Computed values

We ran PBE+D3(BJ) on trigonal VWS₂Te₂ (P3m1, #156) ((0001) biaxial strain, ε = +4.5%) and found that its length of lattice vector a is 3.476 Å, its lattice parameter c is 12.39 Å, its mass per unit volume is 7.096 g/cc, its average nearest-neighbor distance is 2.524 Å, its shortest V–X distance (X in the first shell) is 2.383 Å and its first-shell V bond distance (max.) is 2.383 Å.

When orthorhombic Pb₃Si₅ (Pmm2, #25) ((001) biaxial strain, ε = +2%) is calculated with r²SCAN, the length of lattice vector a is 4.138 Å, the b lattice parameter is 4.329 Å, the lattice parameter c is 12.23 Å, the mass per unit volume is 5.776 g/cc, the average nearest-neighbor distance is 2.523 Å and the shortest Si–X distance (X in the first shell) is 2.425 Å.